First-principles data

isotropic Eliashberg theory in PBEsol gives AuTe2Br (No. 63) a superconducting temperature by isotropic Eliashberg theory of 0.0 K.
isotropic Eliashberg theory in PBEsol predicts that barium iridium arsenide (BaIr2As2) (No. 139) has a superconducting temperature by isotropic Eliashberg theory of 2.3 K.
isotropic Eliashberg theory in PBEsol predicts that barium molybdenum phosphide (BaMo2P2) (No. 71) has a superconducting temperature by isotropic Eliashberg theory of 0.0 K.
In experiments on HfRe2 (C14, P63/mmc), the superconducting temperature is 4.8 K. isotropic Eliashberg theory in PBEsol gives the Hf-Re compound HfRe2 (No. 227) a superconducting temperature by isotropic Eliashberg theory of 13.0 K.
isotropic Eliashberg theory in PBEsol predicts that La2Ir2I (R-3m) has a superconducting temperature by isotropic Eliashberg theory of 0.3 K.
isotropic Eliashberg theory in PBEsol gives Heusler ScPd2Al (Fm-3m) a superconducting temperature by isotropic Eliashberg theory of 0.8 K.
isotropic Eliashberg theory in PBEsol gives LaMgCu (P-62m) a superconducting temperature by isotropic Eliashberg theory of 3.0 K.
isotropic Eliashberg theory in PBEsol gives the Ba-Sr compound Ba2Sr (No. 63) a superconducting temperature by isotropic Eliashberg theory of 0.0 K.